When hexagonal ordered GaSb0.5As0.5 (space group P-6m2, no. 187) is calculated with r²SCAN, the density is 6.459 g/cm³, the mean distance to the nearest neighbour is 2.693 Å, the lattice constant a is 3.835 Å, the lattice constant c is 20.36 Å and the mean distance from the Ga site to its first shell of neighbours is 2.826 Å.

When trigonal C8MoNb4Si3 (space group P3m1, no. 156) (+1.6% equibiaxial strain in (0001)) is calculated with PET-OMAD-S (machine-learned potential), the energy relative to the unstrained cell is 6.183 meV/atom and the mean in-plane stress, positive in tension is 4.931 GPa.

When orthorhombic GaLaNiSi (space group Cmcm, no. 63) is calculated with r²SCAN, the volume is 18.9 Å³/atom.

We ran TM on hexagonal CaNiSi2 (space group P63/mmc, no. 194) and found that its formation energy is -0.62 eV/atom.